Compound  Symmetry  Theory  Result
SnGeP₄N₈  Pc  r2SCAN+rVV10  density ρ 4.10 g cm⁻³; E_hull (compound itself excluded from the hull) 1 meV atom⁻¹; cohesive energy per atom 4.77 eV per atom
AgMn14S14At  C2  HSE  V/N 23.1 Å³/atom